Calculated properties

[LDA] Co4 Fe3 Ni1 (P-4m2, tetragonal), at 12 GPa (remark: doubtful): volume per atom = 9.4 Å³ per atom
[HSE06] As1 B4 P3 (Amm2, orthorhombic): theoretical band gap = 1.84 eV
[rVV10] C4 Cl3 Co1 Ge1 O4 (R3, rhombohedral) (remark: doubtful): reciprocal of the direction-averaged inverse hole effective mass = 8.199 m_0
[PBEsol] Co1 Mn4 Ni4 Pt1 (P4/m, tetragonal), +1% biaxial strain in the (001) plane (remark: not the ground state): strain perpendicular to the (001) plane = -1.022 %